DFT results

| formula | case | method | remark | IR intensity per cell with the field normal to the surface [km/mol] |
|---|---|---|---|---|
| amorphous SiO2 surface model (OH coverage = 4.1 nm⁻²) | band of the C-C stretch of CH bonded to two C and Ru (mixed with the bend of CH bonded to two C and Ru; 3 modes per cell) at the reacting site before the step O-H* + O-Ru(EtCp)* → (O)2Ru* + EtCpH (earlier: Ru(EtCp)(dmpd) binds at O-H and loses dmpd as Hdmpd; dmpd = 2,4-dimethylpentadienyl), cell area 1.5 nm² | rev-vdW-DF2 | not checked against measurements; one small patch, and a learned potential made the glass | 2.7 |